First-principles data

Formula & Case & Functional & Remark & Result \\
\hline
ZrSi2 on GaN(0001) & - & r²SCAN with HSE06 band edges & this method failed its lab check & electron barrier 0.91 eV; hole barrier 2.24 eV \\
Pmn2$_1$ WTe$_2$(001)/Pa$\bar{3}$ PdAs$_2$(100) stack & - & r²SCAN+rVV10 & - & work of separation 0.47 J/m²; shortest distance across 3.10 Å; contact potential -0.44 eV \\
Fm$\bar{3}$m NiO(100) with a Fm$\bar{3}$m CaSe(100) overlayer & - & r²SCAN+rVV10 with HSE06 band edges & - & valence offset (film less substrate) 1.35 eV; conduction offset (film less substrate) -0.43 eV \\
amorphous SiO$_2$/largely crystalline HfO$_2$ with an oxide layer whose cations are 50% In and 50% Nd & - & r2SCAN & a learned potential made the glass & threshold shift -0.443 V; added thickness 2.541 Å; energy per cation from its crystalline oxide -0.016 eV \\
F$\bar{4}$3m InP(110)/Pnma GdAlO$_3$(100) stack & - & r²SCAN+rVV10 & - & work of separation 0.75 J/m²; shortest distance across 1.69 Å; interface dipole 0.60 eV \\
Pnma LaLuO$_3$(100)/monolayer WSe$_2$ stack & - & r²SCAN+rVV10 & this method missed its lab check & static permittivity of the film's bulk crystal along the normal 25.0; electronic permittivity of the film's bulk crystal along the normal 4.44 \\
a-Zr$_{0.6}$Sm$_{0.4}$O$_{1.8}$/4H-SiC interface & - & r²SCAN with hybrid band edges & a learned potential made the glass; this method failed a lab check: barrier for electrons; 4f levels left out & electron barrier 0.418 eV \\
Bi(0001) coating on C49-structured TiSi$_2$(010) & - & r²SCAN+rVV10 & - & work of separation 0.83 J/m²; contact angle 0 degrees; spacing 2.30 Å \\
interface between HfSi$_2$ and β-Ga$_2$O$_3$(100) & - & r²SCAN with HSE06 band edges & this method failed its lab check & electron barrier -0.02 eV; hole barrier 4.20 eV \\
VGe2 on Ge(001) & - & r2SCAN & - & interface energy 1.07 J/m² \\
Mo(110) coating on CaZrO$_3$(001) & - & r²SCAN+rVV10 & this method failed a lab check: a work of adhesion's change between two substrates & work of separation 1.94 J/m²; work of adhesion (at most twice the metal's surface energy) 1.94 J/m²; contact angle 115 degrees \\
F$\bar{4}$3m BAs(110)/F$\bar{4}$3m SiGe(110) stack & - & r²SCAN+rVV10 & - & work of separation 2.00 J/m²; shortest distance across 2.02 Å; interface dipole 0.60 eV \\
interface between PtZn and a-HfO$_2$ & - & r²SCAN with HSE06 band edges & a learned potential made the glass; doubtful & hole barrier 3.604 eV \\
Fm$\bar{3}$m HfO$_2$(110) (distorted by relaxation)/P4$_2$/mnm IrO$_2$(100) stack & - & r²SCAN+rVV10 & it rests on a soft mode; an idealized interface; this method failed its lab check & inverse interface capacitance with relaxed ions 2.2 m²/F; added equivalent oxide thickness with relaxed ions 0.8 Å \\
Pnma CaSc$_2$O$_4$(001) with a P4/mmm K$_2$PdCl$_4$(001) overlayer & - & r²SCAN+rVV10 with HSE06 band edges & - & valence offset (film less substrate) -0.64 eV; conduction offset (film less substrate) -2.79 eV \\
Si→B substitution at the NiSi(001)/Si(001) junction interface & sheet concentration of 1.12×10¹⁴ atoms/cm² & r2SCAN & another sort of site lies lower; the contact is strongly strained; an idealized interface; this method failed its lab check & energy relative to the main interface site (in place of Si, in the interior of Si) 0.75 eV; energy relative to the main interface site (in place of Si, in the seventh atomic layer of Si) 0.67 eV; energy relative to the main interface site (in place of Si, in the third atomic layer of Si) 0.37 eV; energy relative to the main interface site (in place of Si, in the second atomic layer of Si) 0.21 eV; energy relative to the main interface site (as an interstitial, in the interface) -0.17 eV; energy relative to the main interface site (in place of Si, in the first atomic layer of Si) 0.00 eV \\
interface between IrGa and 6H-SiC(0001) & - & r²SCAN with HSE06 band edges & this method failed its lab check & electron barrier 1.34 eV; hole barrier 1.57 eV \\
amorphous SiO$_2$/largely crystalline HfO$_2$ with an oxide layer whose cations are 75% Ra and 25% Ta & - & r²SCAN with HSE06's opening & a learned potential made the glass & calculated slab gap 4.552 eV \\
crystalline MoWN2 on amorphous Al2O3 with 4.5 O/nm² between them & - & r²SCAN with HSE06 band edges & a learned potential made the glass; doubtful & hole barrier 3.096 eV \\
interface between Mg and AlGaSb$_2$(001) & - & r²SCAN with HSE06 band edges & this method failed a lab check: a barrier's change between two contacts on one III–V crystal; this method failed a lab check: a barrier's change between two nitrides or other such compounds on Si or Ge & electron barrier 0.30 eV; hole barrier 0.55 eV \\
Fm$\bar{3}$m Ir$_2$P(110)/F$\bar{4}$3m ZnS(110) stack & - & r²SCAN+rVV10 with HSE06 band edges & this method failed a lab check: a barrier's change between two metals on one substrate & electron barrier 1.72 eV; hole barrier 1.68 eV \\
AuCu on diamond(110) & - & r²SCAN with HSE06 band edges & this method failed its lab check & electron barrier 3.99 eV; hole barrier 1.31 eV \\
interface between Hf$_5$Sn$_3$ and AlGaN$_2$(0001) & - & r2SCAN & - & interface energy 0.27 J/m² \\
P6$_3$/mmc TaS$_2$(0001)/R$\bar{3}$ MgPSe$_3$(0001) stack & - & r²SCAN+rVV10 & this method failed a lab check: work of separation & work of separation 0.29 J/m² \\